DFT results

transition-state theory on rev-vdW-DF2//r²SCAN+rVV10 gives tricarbonyl(trimethylenemethane)ruthenium adsorbed on bare amorphous HfO2 substrate (1.19 nm² cell) (remark: this method missed its lab check on desorption; one patch of a glass that a learned potential made; the adsorbed molecule has a nearly broken bond) a Arrhenius activation energy of molecular desorption (250 °C) of 0.76 eV, a log10 of the rate constant of molecular desorption in s⁻¹ (150 °C) of 9.4, a log10 of the rate constant of molecular desorption in s⁻¹ (250 °C) of 11.2, a log10 of the rate constant of molecular desorption in s⁻¹ (350 °C) of 12.4 and a log10 of the rate constant of molecular desorption in s⁻¹ (450 °C) of 13.2.
transition-state theory on rev-vdW-DF2//r²SCAN+rVV10 predicts that the reaction AlH3(NMe3) → AlH3* + NMe3 (AlH3(NMe3) = trihydrido(trimethylamine)aluminium) at a full inhibitor layer of (dimethylamino)trimethylsilane (bound by SiMe3(NMe2) + H* → SiC3H9* + C2H7N; 2.8 per nm²) on amorphous SiO2 with 4.1 OH per nm² (1.45 nm² cell, gas at 10 Pa) (remark: not checked against measurements; from a constrained structure, not a true saddle; one patch of a glass that a learned potential made; the products lie above the transition state; the slab has a lower form; with estimated vibrations) has a log10 of the net rate per site in s⁻¹, ignoring competing reactions (150 °C) of -3.5, a log10 of the net rate per site in s⁻¹, ignoring competing reactions (250 °C) of -2.3 and a log10 of the net rate per site in s⁻¹, ignoring competing reactions (350 °C) of -1.6.
transition-state theory on optB88-vdW//r²SCAN+rVV10 predicts that the reaction [C4H9S]* + AlHMe2 → Me* + [C4H9S]AlHMe (AlHMe2 = hydridodimethylaluminium) at a full inhibitor layer of butanethiol (bound by BuSH → C4H9S* + ½ H2; 5.6 per nm²) on clean (100)-oriented TiN surface (1.78 nm² cell, gas at 10 Pa) (remark: not checked against measurements; from a constrained structure, not a true saddle; in the adsorbed product the ligand only bridges to the surface; its electronic state is in doubt; other bonds change too; the reference layer relaxed to a lower form; the top may be a constrained point on the way into the layer; with estimated vibrations) has a log10 of the net rate per site in s⁻¹, ignoring competing reactions (150 °C) of -10.8, a log10 of the net rate per site in s⁻¹, ignoring competing reactions (250 °C) of -8.6 and a log10 of the net rate per site in s⁻¹, ignoring competing reactions (350 °C) of -7.2.
transition-state theory on rev-vdW-DF2//r²SCAN+rVV10 gives the reaction Rh(acac)3 → C15H20O6Rh* + H* (by C-H scission; Rh(acac)3 = tris(acetylacetonato)rhodium) on clean Ru(0001) surface (1.57 nm² cell, gas at 10 Pa) (remark: this method missed its lab check on sticking probabilities; with estimated vibrations) a log10 of the reverse rate constant in s⁻¹ (250 °C) of 5.2 and a log10 of the reaction probability per collision (250 °C) of 0.0.
transition-state theory on r²SCAN+rVV10 gives the reaction HfCl4 → HfCl3* + Cl* at a full inhibitor layer of acetone (bound by acetone → C3H5O* + ½ H2; 4.7 per nm²) on bare W(110) (1.48 nm² cell, gas at 10 Pa) (remark: not checked against measurements; from a constrained structure, not a true saddle; the product can fall back, so it assumes a further step that takes 1 s; the top may be a constrained point on the way into the layer; with estimated vibrations) a log10 of the net rate per site in s⁻¹, ignoring competing reactions (150 °C) of -9.0, a log10 of the net rate per site in s⁻¹, ignoring competing reactions (250 °C) of -9.9 and a log10 of the net rate per site in s⁻¹, ignoring competing reactions (350 °C) of -10.6.